{"formula": "Ti2MoFe6", "sg": "P-3m1", "xc": "r2SCAN meta-GGA", "bulk modulus [GPa]": 158}
{"formula": "Cu2Mg3ZnO6", "sg": "C2/m", "xc": "r2SCAN meta-GGA", "bulk modulus [GPa]": 160}
{"formula": "N5NbTi2VZr", "sg": "R3m", "xc": "r2SCAN meta-GGA", "bulk modulus [GPa]": 266}
{"formula": "Ni3InN", "sg": "Pm-3m", "xc": "r2SCAN meta-GGA", "bulk modulus [GPa]": 203}
{"formula": "As2Ba2Co", "sg": "Ibam", "xc": "r2SCAN meta-GGA", "bulk modulus [GPa]": 40}
{"formula": "GeInNa", "sg": "P4/nmm", "xc": "r2SCAN meta-GGA", "bulk modulus [GPa]": 33}
{"formula": "Mo6S8Ti", "sg": "R-3", "xc": "r2SCAN meta-GGA", "bulk modulus [GPa]": 82}
{"formula": "ZnSiSb2", "sg": "R3m", "xc": "r²SCAN+D4", "bulk modulus [GPa]": 54}